According to r²SCAN with semicore states, an O atom (bonded to 1 In, 1 Ga and 1 Zn at 1.82 to 2.11 Å) in amorphous InGaZnO4 of low density (5.24 g/cm³) (defect-free, quenched sample 6) (remark: such values missed their lab check; a learned potential made the glass) has a ¹⁷O NMR quadrupolar coupling parameter C_Q of 3.24 MHz.